Crystal & Space group & Functional & Result \\
\hline
InCu3O6 & Cmmm & r2SCAN & density 6.43 g/cm³; energy above competing phases 40 meV/atom; cohesive energy 4.00 eV/atom \\
YMn2GeSi & I4mm & r2SCAN & density 5.72 g/cm³; energy above competing phases 4 meV/atom; cohesive energy 4.43 eV/atom; states at Fermi level 0.69 per eV per atom \\